Calculated properties

DD-PBE0 on HSE06 geometries gives Ti on Al's site next to Zn on Al's site in wurtzite AlN (space group P63mc) (charge +1, spin 1/2, about Cs symmetry, nucleus: N with 3 Al at 1.85 to 1.88 Å and 1 Zn at 1.95 Å, 3.29 Å from the atom with the most spin, mean of 2 alike) an isotropic hyperfine parameter A_iso of ¹⁴N of 2.71 MHz, a ¹⁴N anisotropic hyperfine constant b (A∥ = a + 2b) of 3.64 MHz, a quadrupolar coupling constant CQ for nitrogen-14 of 1.14 MHz and an integrated spin magnetization in the atom's Voronoi volume of 0.068 electrons. r²SCAN on HSE06 geometries predicts that the vacancy-silicon pair (VB–SiB) in h-boron nitride (at the measured lattice, charge -1, spin 1/2, about C1 symmetry, nucleus: N with 2 B at 1.40 Å, with the most spin) (remark: in a test radical the isotropic part was over 25% off the all-electron value) has an isotropic hyperfine parameter A_iso of ¹⁴N of 110 MHz and a ¹⁴N anisotropic hyperfine constant b (A∥ = a + 2b) of 29.6 MHz. HSE06 hybrid DFT gives the beryllium-lithium pair (Be(i)–Li(Ga)) in gallium nitride (charge +1, spin 1/2, about Cs symmetry, nucleus: N with 4 Ga at 1.94 to 1.95 Å, 2.97 Å from the atom with the most spin, mean of 2 alike) an isotropic hyperfine parameter A_iso of ¹⁴N of 3.38 MHz, a ¹⁴N anisotropic hyperfine constant b (A∥ = a + 2b) of 2.77 MHz, a quadrupolar coupling constant CQ for nitrogen-14 of 0.25 MHz, an asymmetry of the EFG tensor of 0.40, an integrated spin magnetization in the atom's Voronoi volume of 0.049 electrons and a net s-electron spin within the atom's projector augmented-wave sphere of 0.002 electrons.